{"compound": "Si", "system": "chlorine–bismuth complex (Cl_i–Bi_Si), charge 0, C1 but nearly Cs symmetry", "method": "r2SCAN", "remark": "may depend on the cell's size and k-points", "bond length r(Cl–Si) in the defect centre [angstrom]": 2.089, "total spin magnetic moment [μ_B]": 0}